First-principles data

Within ωB97M-V/SMD//B3LYP-D4, the cleavage of the Si–Si bond in the Si cluster model SiF3-Si(SiH3)3 by aqueous OH⁻ (3 additional explicit H₂O, etchant at 1 mol L⁻¹, associative reaction path) (remark: this method missed its lab check; the change with temperature is unreliable) is found to have a Gibbs free energy barrier at 80 °C (largest rise from the reactants or any preceding minimum) of 51.0 kJ/mol and a log₁₀(k_TST/s⁻¹) per bond (80 °C, [etchant] = 1 M) of 5.3.
the reaction of HF(aq) with the low-k SiOCH model cluster Si(OSiH3)(OH)2-CH3 that cleaves the Si–C bond (3 additional explicit H₂O, etchant at 1 mol L⁻¹, associative reaction path) was studied in ωB97M-V/SMD//B3LYP-D4 (remark: this method missed its lab check; the change with temperature is unreliable), where its Gibbs free energy barrier at 80 °C (largest rise from the reactants or any preceding minimum) equals 172.8 kJ/mol and its log₁₀(k_TST/s⁻¹) per bond (80 °C, [etchant] = 1 M) equals -12.7.
Within ωB97M-V/SMD//B3LYP-D4, the aqueous oxidation of the Si-Si bond of SiH2(OH)-Si(GeH3)3 (a cluster model of SiGe) by HO2⁻ (stepwise oxidative pathway, 1 M etchant, 3 added explicit waters) (remark: this method missed its lab check; the change with temperature is unreliable) is found to have a Gibbs free energy barrier at 80 °C (largest rise from the reactants or any preceding minimum) of 29.0 kJ/mol and a log₁₀(k_TST/s⁻¹) per bond (80 °C, [etchant] = 1 M) of 8.6.
the aqueous cleavage of the B-O bond of B(OH)2-OPO(OH)2 (a cluster model of borophosphosilicate glass) by HF with H3O⁺ (microsolvated by 3 additional H2O, c(preassociated etchant) = 1 mol/L, associative path) was studied in ωB97M-V/SMD//B3LYP-D4 (remark: this method missed its lab check; the change with temperature is unreliable), where its Gibbs free energy barrier at 80 °C (largest rise from the reactants or any preceding minimum) equals 42.7 kJ/mol and its common logarithm of the transition-state theory (TST) rate per bond per second with 1 molar pre-associated etchant at 80 °C equals 6.6.
the aqueous cleavage of the Si-O bond of Si(OH)2F-OH by F⁻ (3 further explicit waters, etchant at 1 mol/L, associative path) was studied in ωB97M-V/SMD//B3LYP-D4 (remark: this method missed its lab check; the change with temperature is unreliable), where its Gibbs free energy barrier at 80 °C (largest rise from the reactants or any preceding minimum) equals 86.9 kJ/mol and its log₁₀(k_TST/s⁻¹) per bond (80 °C, [etchant] = 1 M) equals 0.0.
Within ωB97M-V/SMD//B3LYP-D4, ethylenediamine-mediated aqueous Si–N bond hydrolysis in the Si(OH)3-NH2 cluster model of SiN_x (3 additional explicit H₂O, etchant at 1 mol L⁻¹, associative reaction path) (remark: this method missed its lab check; the change with temperature is unreliable; ωB97M-V's Si-N barriers are far below those from measured etch rates) is found to have a Gibbs free energy barrier at 80 °C (largest rise from the reactants or any preceding minimum) of 52.3 kJ/mol and a log₁₀(k_TST/s⁻¹) per bond (80 °C, [etchant] = 1 M) of 5.1.
the aqueous cleavage of the Si-N bond of Si(NH2)2F-NHSiH3 (a cluster model of silicon nitride) by HF2⁻ (3 further explicit waters, etchant at 1 mol/L, associative path) was studied in ωB97M-V/SMD//B3LYP-D4 (remark: this method missed its lab check; the change with temperature is unreliable; probably overstates the barrier, as another protonated group would leave first; another path, with a much lower barrier, may be taken instead; ωB97M-V's Si-N barriers are far below those from measured etch rates), where its Gibbs free energy barrier at 80 °C (largest rise from the reactants or any preceding minimum) equals 54.5 kJ/mol and its log₁₀(k_TST/s⁻¹) per bond (80 °C, [etchant] = 1 M) equals 4.8.
Ga–O bond cleavage by HCl in the gallium silicate cluster model Ga(OH)2(H2O)-OSi(OH)3 in aqueous solution (explicit solvation by 3 extra waters, 1 molar etchant in preassociated form, bond from metal to entering group formed first) was studied in ωB97M-V/SMD//B3LYP-D4 (remark: this method missed its lab check; the change with temperature is unreliable; the metal has fewer neighbors than in many solids, so may react far more easily than its film; the metal may hold too few waters; ωB97M-V's barriers on metals are below measured ones; forms with a further bridge, which can be much lower, were left out), where its Gibbs free energy barrier at 80 °C (largest rise from the reactants or any preceding minimum) equals 30.0 kJ/mol and its common logarithm of the transition-state theory (TST) rate per bond per second with 1 molar pre-associated etchant at 80 °C equals 8.4.
the aqueous oxidation of the Si-Si bond of SiH3-SiH3 (a cluster model of silicon) by H2O2 (stepwise oxidative pathway, 1 M etchant, 3 added explicit waters) was studied in ωB97M-V/SMD//B3LYP-D4 (remark: this method missed its lab check; the change with temperature is unreliable), where its Gibbs free energy barrier at 80 °C (largest rise from the reactants or any preceding minimum) equals 148.0 kJ/mol and its log₁₀(k_TST/s⁻¹) per bond (80 °C, [etchant] = 1 M) equals -9.0.
aqueous Si–N bond cleavage in Si(OH)3-NH2 (Si3N4 cluster model) by H2O with the assistance of HF (3 additional explicit H₂O, etchant at 1 mol L⁻¹, associative reaction path) was studied in ωB97M-V/SMD//B3LYP-D4 (remark: this method missed its lab check; the change with temperature is unreliable; another path, with a much lower barrier, may be taken instead; ωB97M-V's Si-N barriers are far below those from measured etch rates), where its Gibbs free energy barrier at 80 °C (largest rise from the reactants or any preceding minimum) equals 24.9 kJ/mol and its log₁₀(k_TST/s⁻¹) per bond (80 °C, [etchant] = 1 M) equals 9.2.
Within ωB97M-V/SMD//B3LYP-D4, the aqueous cleavage of the Si-O bond of Si(OSiH3)(OH)2-OSiH3 (a cluster model of SiO2) by F⁻ (3 further explicit waters, etchant at 1 mol/L, associative path) (remark: this method missed its lab check; the change with temperature is unreliable) is found to have a Gibbs free energy barrier at 80 °C (largest rise from the reactants or any preceding minimum) of 78.9 kJ/mol and a log₁₀(k_TST/s⁻¹) per bond (80 °C, [etchant] = 1 M) of 1.2.
Within ωB97M-V/SMD//B3LYP-D4, aqueous H2O2 oxidation of the Ge–H bond in the SiGe model cluster GeH2(SiH3)–H (3 extra explicit waters, c(etchant) = 1 mol/L, oxidation in one step) (remark: this method missed its lab check; the change with temperature is unreliable; B3LYP-D4 and ωB97M-V disagree, so the saddle may be misplaced; probably too high, as this functional overestimates saddles with a long O-O bond; ωB97M-V's barriers for Ge and SiGe are far above those from measured etch rates) is found to have a Gibbs free energy barrier at 80 °C (largest rise from the reactants or any preceding minimum) of 177.6 kJ/mol and a log₁₀(k_TST/s⁻¹) per bond (80 °C, [etchant] = 1 M) of -13.4.